## a-Ga-Zn-O (cation ratio Ga:Zn = 5:1), O atom (bonded to 2 Ga and 1 Zn; 3.24 Å from the defect) at interstitial H (charge -1; as a hydroxyl; nearest metals Ga at 2.4 Å, Zn at 2.5 Å, Zn at 2.5 Å, Ga at 2.6 Å and Ga at 2.7 Å)
r2SCAN results
remark: such values missed their lab check; a learned potential made the glass; metals trap two of the electrons; includes a lasting rearrangement of the glass
quadrupole coupling C_Q of ¹⁷O: 3.73 MHz
field-gradient asymmetry η: 0.86

## amorphous indium gallium zinc oxide with an atomic ratio of In:Ga:Zn = 3:2:1, O atom (bonded to 1 In, 1 Ga and 2 Zn; 2.81 Å from the defect) at an O vacancy with one H 2.8 Å away (charge -1; as H on metal; the missing O was bonded to 4 In; the metals nearest to the vacant site are In at 1.7 Å, In at 2.0 Å, In at 2.2 Å, In at 2.4 Å and Ga at 3.4 Å)
LAK on r2SCAN geometries results
remark: such values missed their lab check; a learned potential made the glass; it may ionize in a larger cell; metals trap two of the electrons, and in HSE06 such forms are almost never as stable as charge +1
quadrupole coupling C_Q of ¹⁷O: 3.40 MHz